First-principles data

crystal, system, functional, remark, result
compacted amorphous SiO₂, one Xe atom, PBE0-D3(BJ) on r²SCAN+rVV10 geometries, not checked against measurements; the glass is a bond-switching model, "median of E_TS − E_gas for permeation over 5 cells (TS: highest point of the easiest path through the glass, gas: free-gas reference state) 4.43 eV; activation energy for diffusion, from the most stable site to the top of the easiest path through the glass (median of 5 cells) 3.84 eV"
organosilicate glass (SiCOH) with two methyl groups to three Si (modelled as Si27C18O45H54), "one H2 molecule, at one cell's bottleneck, centred 1.9 Å from the nearest atom of the undisturbed glass, closest contact H to H 2.34 Å", r²SCAN on r²SCAN+rVV10 geometries, not checked against measurements; the glass is a bond-switching model, "permeation energy barrier ΔE_perm (top of the easiest pathway through the glass, with the free gas as zero) 0.10 eV; energy barrier for diffusion along the easiest path through the glass (highest point minus lowest-energy site) 0.13 eV"